First-principles data

* ordered Hf0.5Ti0.5Se2 (C2/c, #15): HSE06+D3(BJ) (remark: doubtful: the cells may differ in a second way, such as a distortion that only some of them made, so their differences needn't come from the stated change) calculated band gap 0.55 eV
* Cd3SSe2 (P3m1, #156): PBEsol calculated band gap 0.50 eV
* Pd2CrTe4 (C2/m, #12), spins up-up-down-down: HSE06 calculated band gap 0.00 eV
* B6NP4As (P3m1, #156): r²SCAN calculated band gap 0.43 eV
* pyrochlore In2Si2O7, +1.8% shear strain between [001] and [110]: DD-r2SCANH calculated band gap 4.85 eV
* ordered SnZn0.5Cd0.5Te2 (P3m1, #156), -1% biaxial strain in the (0001) plane: HSE06 calculated band gap 0.43 eV
* NaLiHgTe2 (I-4m2, #119): MS0 calculated band gap 0.49 eV
* C10H10Br4 (P21/c, #14), at 6 GPa: HISS calculated band gap 3.85 eV
* NiAg4Al5 (P3m1, #156), -1% biaxial strain in the (0001) plane: v2-sregTM calculated band gap 0.00 eV
* kyanite (Al2SiO5): evGW0@r2SCAN calculated band gap 9.10 eV [expt.: band gap = 9.4 eV (kyanite, 300 K, normal-incidence specular reflectance)]
* LaTaN2O (Fmmm, #69), +1.5% uniaxial strain along [100]: HSE06 calculated band gap 1.55 eV [expt.: unstrained LaTaN2O (perovskite): optical gap = 2.0 eV (powder, 298 K, diffuse reflectance onset)]
* Mg2NiO4 (Cmmm): PBEsol calculated band gap 1.15 eV